First-principles data

Ge32O (C2, No. 5) (non-spin-polarized) was studied in r²SCAN, where its ΔHf equals -0.04 eV atom⁻¹.